compound  space group  system  theory  remark  result
Na$_2$AlBSe$_4$  No. 82  -  WC+SOC  -  calculated lowest direct band-gap energy E$_{dir}$ 2.580 eV
PbSnS2  P4/mmm  -  PET-MAD-S 1.6 (machine-learned potential)  -  heat of formation -0.56 eV atom⁻¹
Au$_2$InGa$_2$  No. 194  +3% strain along [0001], no Poisson relaxation  optB86b-vdW  -  density of states within about 0.2 eV of the Fermi energy 0.359 states/eV per atom; energy relative to the unstrained structure 7.862 meV/atom; uniaxial stress (tension positive) 4.068 GPa
CoPtPdSi3  P4mm  -  PBEsol  -  V/N 12.8 Å³/atom
C$_{12}$O$_{12}$Ru$_4$S$_4$  No. 217  at 4.5 gigapascals  DD-r²SCANH  -  calculated lowest direct band-gap energy E$_{dir}$ 4.555 eV
Sc$_3$Ti$_3$FeBiSb  No. 174  -  MVS  -  net spin moment 0.33 μ_B/atom
SrGaSiH  No. 156  +2.4% biaxial strain parallel to (10-10), zero out-of-plane strain  r2SCAN  -  energy relative to the unstrained structure 8.584 meV/atom; avg. in-plane stress (+ = tension) 2.925 GPa
LiLa$_2$FeO$_6$  No. 148  biaxial ε$_∥$ = -2%, (11-20) plane  PBEsol  not the ground state  net spin moment 0.30 μ_B/atom